Computed values

crystal & symmetry & case & theory & remark & result \\
\hline
aqueous conversion of [Ce(NH3)(H2O)8]³⁺ (tricapped trigonal prismatic, doublet) to [Ce(NH3)(H2O)7]³⁺ (square antiprismatic, doublet) & - & balanced by liquid water & LC-ωPBE-D3(BJ)/SMD//B3LYP-D4 with no outer waters & not checked against measurements & Gibbs energy change under standard-state conditions at 25 °C -9.8 kJ mol⁻¹ \\
reaction Ti(CH3CH(CH3)O)(NH3)* → Ti(CH3CH(CH3)O)* + NH3* on N/Ti-terminated TiN(100) & - & - & rev-vdW-DF2 & this method missed its lab check & activation energy (E_a) relative to the adsorbed reactant state 0.73 eV \\
Al2O3(0001) (α phase, clean surface) & - & C atom (bonded to 2 H, C and Ga, and to Al of the surface) of intact adsorbed GaEt3, coverage 0.73 per nm² & PBEsol ΔSCF on r2SCAN+rVV10 geometries & its lab check passed, but had no case like this; at best metastable, as a reacted form is lower & carbon 1s ionisation energy referred to the adsorbate-free surface's vacuum level after calibration against a single measured line 289.46 eV \\
monoclinic HfO2 & - & Al(Hf) center, charge -1, atom: O with 1 Al at 2.07 Å and 3 Hf at 2.13 to 2.27 Å, 2.1 Å from the defect & PBEsol ΔSCF on r2SCAN geometries & such values missed their lab check & ΔE_B(O 1s) relative to the same site in the perfect lattice -0.48 eV; ΔE_B(O 1s) relative to the perfect-crystal O site average -0.24 eV \\
gas-phase reaction HfCp2Cl2 + SiH3OH → Hf(OSiH3)CpCl2 + CpH & - & second reactant: a molecular model of a lone silanol, in its smallest model; surface modeled: silica & r2SCAN-D4//ωB97X-D3(BJ) & not checked against measurements & H(products) − H(reactants) at 298 K -24.2 kJ mol⁻¹ \\
gaseous AlH3(CO) & - & name: carbonyltrihydridoaluminium & ωB97X-D3(BJ) & - & energy of zero-point vibrations 0.740 eV; minimum harmonic frequency ω_min 170 cm^-1; highest normal-mode frequency (harmonic) 2297 cm^-1 \\
amorphous multicomponent oxide with In, Ga and Zn cations in a mole ratio of 5:1:6 & - & O atom (bonded to 4 Zn; 3.49 Å from the defect) at an O vacancy (charge 0; the missing O was bonded to 2 In and 2 Zn; nearest metals Zn at 2.1 Å, In at 2.3 Å, Zn at 2.3 Å, In at 2.5 Å and Zn at 2.9 Å) & r²SCAN & not checked against measurements; a learned potential made the glass; it may ionize in a larger cell; with the core hole its sign may differ & initial-state contribution to the O 1s binding energy shift from the average over O atoms in the defect-free film 0.05 eV; initial-state O 1s core-level binding energy shift relative to the same atom in the defect-free structure 0.15 eV \\
Al2SiO5 glass & - & reaction Si-O + NH3 → Si-NH2 + H-O of one molecule with one Si-O bond, at one 1.57 Å bond picked for a low transition state, with the attacked Si bonded to 4 O, and the leaving O to 1 Si and 1 Al at an angle of 147° to the bond & r2SCAN+rVV10 & this method missed its lab check on reaction energies; a learned potential made the glass; other bonds change too; the search is unsure in glasses with a metal; the attacked bond doesn't fully break & reaction free energy (25 °C, 1 bar of each gas) 0.65 eV; reaction free energy (400 °C, 1 bar of each gas) 1.30 eV; reaction free energy (900 °C, 1 bar of each gas) 2.13 eV \\
the aqueous cleavage of the Si-N bond of Si(NH2)2(OH)-NHSiH3 (a cluster model of silicon nitride) by water (helped by acetic acid) & - & 3 further explicit waters, etchant at 1 mol/L, associative path & ωB97M-V/SMD//B3LYP-D4 & this method missed its lab check & free energy of the pre-reaction complex with respect to the isolated reactants at 25 °C 5.9 kJ mol⁻¹; Gibbs free energy of the first transition state (Si-O bond formation) relative to the separated reactants at 25 °C 18.1 kJ mol⁻¹; free energy of intermediate 1 (adduct) at 25 °C with respect to the separated reactants 10.8 kJ mol⁻¹; Gibbs free energy of the second intermediate (adduct) relative to the separated reactants at 25 °C -3.9 kJ mol⁻¹; Gibbs free energy change at 25 °C from the separated reactants to the third transition state (2 H transfers) 3.4 kJ mol⁻¹; relative Gibbs energy of intermediate 3 (adduct, 25 °C, separated reactants = 0) -39.4 kJ mol⁻¹ \\
clean Ru(0001) & - & surface Ru atom (bonded to H and 9 Ru; level with the adsorbate-free surface's top heavy atom) beside intact adsorbed SiHMe3, coverage 0.99 per nm² & r2SCAN+rVV10 & at best metastable, as a reacted form is lower & r(Ru-H) 2.02 angstrom; shortest Ru–Ru bond length 2.60 angstrom; longest Ru–Ru bond 2.73 angstrom \\
AlN(10-10), with one F on each top Al and one H on each top N & - & surface N atom (bonded to 4 Al; 2.5 Å below the surface's top heavy atom; one of 6 alike) & r2SCAN on r2SCAN+rVV10 geometries & - & ground-state partial charge on N from Bader analysis -2.40 e; net Bader charge of the core-ionized nitrogen atom, core-hole charge included -1.76 e \\
V on Ta's site in amorphous Ru50Ta50 & - & mean over sites & r²SCAN & this method missed its lab check; a learned potential made the glass; only 1 site gave a value; sites were chosen for an easy hop of the host's atom & relative activation energy for vacancy hopping vs Ta (barrier difference less binding) -0.49 eV \\
amorphous multicomponent oxide with In, Ga and Zn cations in a mole ratio of 2:1:2 & - & O atom (bonded to 2 In and 2 Zn; 3.70 Å from the defect) at an O vacancy (charge 0; the missing O was bonded to 1 In and 2 Ga; nearest metals Ga at 1.6 Å, Ga at 1.6 Å, In at 2.7 Å, Ga at 3.2 Å and Zn at 3.3 Å) & r²SCAN & not checked against measurements; a learned potential made the glass; with the core hole its sign may differ & initial-state contribution to the O 1s binding energy shift from the average over O atoms in the defect-free film 0.33 eV; initial-state O 1s core-level binding energy shift relative to the same atom in the defect-free structure 0.06 eV \\
RuAl intermetallic & Pm-3m & free-standing (111) slab, 1.12 nm thick,, 13 atomic layers, both faces Al-terminated, with 6.5 H atoms/nm² adsorbed in an ordered layer on the top face & r²SCAN & - & vertical distance of hydrogen above the slab's uppermost atom 0.87 angstrom; closest contact distance from adsorbed hydrogen to any ruthenium atom 1.68 angstrom; closest contact distance from adsorbed hydrogen to any aluminum atom 2.01 angstrom \\
gas-phase reaction Al(iPr-amd)Cl2 → Al(iPr-amd)Cl + Cl & - & iPr-amd: N,N'-diisopropylacetamidinate & CCSD(T)//PBE0-D3(BJ) & not checked against measurements & 298 K enthalpy of reaction 517.9 kJ mol⁻¹ \\
ZrBe2 intermetallic & P6/mmm & r2SCAN structure & HSE06 & the lattice has imaginary phonons at 295 K in one or more functionals & ballistic conductance per unit area across the (0001) plane 0.910 ×10¹⁵ S/m²; ballistic conductance per unit area across the (10-10) plane 0.656 ×10¹⁵ S/m²; ballistic conductance per unit area across the (11-20) plane 0.670 ×10¹⁵ S/m²; ballistic conductance per unit area across the (10-11) plane 0.826 ×10¹⁵ S/m² \\
a free-standing (011) film of 8 cation layers cut from polar orthorhombic (Pca21) Hf0.5Zr0.5O2 & - & polar axis c, Hf and Zr in alternate planes, with 3 H2O taken up on each face per 37 Å² cell & r2SCAN+rVV10 & this method missed its lab check; includes the effect of the field from its faces' net charge; rough, as the bare film leaves this phase & ΔE per adsorbed H2O with respect to the clean film (negative when adsorption is favored) -1.266 eV \\
tetragonal P42/nmc Hf0.5Zr0.5O2 with Ga and V substituting 9.38% and 9.38% of the cations, respectively & - & stress-free, one quasi-random Hf13Zr13Ga3V3O64 cell & HSE06 & the same calculation in r2SCAN+rVV10 missed its lab check; the tetragonal cell is distorted, and is tetragonal only on average & mean static dielectric constant at fixed strain 27.1; minimum principal static dielectric constant (clamped, constant strain) 17.8; intermediate principal low-frequency dielectric constant at constant strain, ionic plus electronic 27.4; largest principal static relative permittivity ε^S 36.2 \\
atomic oxygen adsorbed on suspended monolayer 2H-WSe2 subjected to 4% equibiaxial tension & - & - & r2SCAN+rVV10 & the same atoms are lower as another defect; not checked against measurements & binding energy of the free neutral atom to the sheet (positive if bound) 2.49 eV \\
gaseous SnOCl⁺ & - & singlet, rearranged, cation of: chlorooxotin & ωB97X-D3(BJ) & - & Sn-O internuclear distance 1.989 angstrom; Sn-Cl internuclear distance 2.570 angstrom; Cl–Sn–O interatomic angle 42 degrees \\
Sn interstitial in a-Si3N4 & - & charge 0, mean over cells' lowest sites & r²SCAN & a learned potential made the glass; the guest binds to a flaw of the glass in some cells & Q_B(Sn) 1.19 e; net spin magnetization 0 μB \\
InGaZnO4 in the amorphous phase & - & O atom (bonded to 3 In; 2.67 Å from the defect) at an O vacancy holding one H (charge -1; as H on metal; the missing O was bonded to 3 In and 1 Ga; nearest metals In at 2.1 Å, In at 2.3 Å, Ga at 2.4 Å, In at 2.6 Å and Ga at 3.7 Å) & r²SCAN & not checked against measurements; a learned potential made the glass; metals trap two of the electrons, and in HSE06 such forms are almost never as stable as charge +1; without the cell's charged background, about 0.2 eV higher per unit of positive charge; with the core hole its sign may differ & initial-state contribution to the O 1s binding energy shift from the average over O atoms in the defect-free film -0.38 eV; initial-state O 1s core-level binding energy shift relative to the same atom in the defect-free structure -0.09 eV \\
carbon dangling bond (C on a top-layer Si site, with three C neighbors) near the interface between SiO2 and the polar faces of 4H-SiC (model 4) & - & 0.9 Å into the 4H-SiC from interface 1, the Si face, (0001), of 4H-SiC against SiO2, total charge +1, reaction: C-H + H on an anion → bare C + H2 & HSE06 + transition-state theory with a kT/h prefactor & one path at one site in one model; the reactants have a lower arrangement; this method missed its lab check & decadic logarithm of the forward rate constant in 1/s, corrected for zero-point energy, at 125 °C -9.5; decadic logarithm of the forward rate constant in 1/s, corrected for zero-point energy, at 400 °C -0.1 \\
hydroxylated m-ZrO2(-111) with 4.5 bridging OH/nm² & - & reaction O-[C3H9Si]* + MoO2Cl2 → O-MoO2Cl* + [C3H9Si]Cl at a full inhibitor layer of (dimethylamino)trimethylsilane (bound by SiMe3(NMe2) + H* → SiC3H9* + C2H7N; 3.0 per nm²), 1.33 nm² cell & r2SCAN+rVV10 & - & q_Bader of the reacting O atom at the transition state -1.25 e; q_Bader of the reacting Si atom at the transition state 2.96 e; q_Bader of the reacting Mo atom at the transition state 2.59 e; q_Bader of the reacting Cl atom at the transition state -0.65 e \\
CH3CCH adsorbed on Si-terminated PtSi(011) (axes b < a < c) & - & - & r2SCAN+rVV10//rev-vdW-DF2 & the same calculation in rev-vdW-DF2 missed its lab check & adsorption energy, with more negative values meaning stronger binding -2.55 eV; E_form using CH4 gas and H2 gas as references 2.76 eV \\
α-quartz SiO2 & P3_221 & O(i)-As(Si) pair, charge 0, spin 1/2, about C1 symmetry & r2SCAN on HSE06 geometries & - & total arsenic spin population -0.02 electrons; total oxygen spin population 1.02 electrons; total silicon spin population 0.00 electrons \\
reaction MoHCp(CO)3(g) + 1/4 CH3CH(CH3)OH(g) → Mo(s) + 1/4 CH3C(CH3)O(g) + 13/8 CH2CHCCH(g) + 3/2 CO2(g) & - & - & RPBE//rev-vdW-DF2 & this method missed its lab check, putting depositions too far uphill & electronic reaction energy ΔE_r 2.56 eV; Gibbs free energy change at 200 °C for gaseous reactants and products each at 1 bar 0.84 eV; Gibbs free energy change at 300 °C for gaseous reactants and products each at 1 bar 0.49 eV; Gibbs free energy change at 400 °C for gaseous reactants and products each at 1 bar 0.14 eV \\
amorphous Ga-Zn mixed oxide with a molar Ga-to-Zn ratio of 1:1 & - & Ga atom (neighbours O at 1.81, 1.81, 1.85 and 1.91 Å; nearest metal Ga at 2.96 Å; 4.61 Å from the defect) at an O vacancy (charge +1; the missing O was bonded to 1 Ga and 2 Zn; nearest metals Ga at 1.6 Å, Zn at 1.6 Å, Zn at 2.5 Å, Ga at 3.3 Å and Ga at 3.3 Å) & LAK on r2SCAN geometries & a learned potential made the glass; this form is never the stable one in HSE06 & l = 0 component of the spin population in the atom's PAW augmentation sphere 0.003 electrons; α minus β p-electron population in the atom's PAW sphere 0.005 electrons; n_d↑ − n_d↓ in the atom's PAW sphere 0.002 electrons \\
hydrogenated amorphous silicon carbide (SiC:H) with 42% H (modelled as Si40C44H60) & - & one N2 molecule, at one cell's lowest site, centred 2.9 Å from the nearest atom of the undisturbed glass, closest contact N to H 2.61 Å & PBE0-D3(BJ) on r2SCAN+rVV10 geometries & not checked against measurements; the glass is a bond-switching model & solution energy E_sol (gas-phase reference, negative = bound) -0.32 eV \\
isolated neutral He–Li atom pair & - & lowest electronic state found, relative to the separate atoms & scalar-relativistic Hartree-Fock & not checked against measurements & interaction potential at an internuclear distance of 1.2 Å 1.482 eV; interaction potential at an internuclear distance of 1.3 Å 1.022 eV; interaction potential at an internuclear distance of 1.4 Å 0.742 eV; interaction potential at an internuclear distance of 1.5 Å 0.571 eV; interaction potential at an internuclear distance of 1.6 Å 0.464 eV; interaction potential at an internuclear distance of 1.8 Å 0.346 eV \\
Si(100)-(2×1), with one F on each dimer atom & - & etch step (*Si)2(*SiF)Si• + COF2(g) → (*Si)2(*SiF)SiF + COF(g) (the dangling bond taking F from COF2), 1.18 nm² cell & r2SCAN+rVV10 & this method missed its lab check on barriers; semilocal DFT tends to lower or remove radicals' barriers & energy barrier from the adsorbed state 1.25 eV; transition-state energy relative to the separated reactants 0.82 eV; activation energy of the reverse reaction, measured from the adsorbed products 1.60 eV; E_a,overall (largest rise from any state to a later one, incl. desorption) 1.25 eV \\
gaseous B(SiH3)Cl2⁺ & - & doublet, cation of: dichloro(silyl)borane & ωB97X-D3(BJ) & - & B-Si internuclear distance 2.336 angstrom; centre-to-ligand B–Cl distance 1.671 angstrom; Cl–B–Cl interatomic angle 141 degrees; Cl–B–Si interatomic angle 110 degrees \\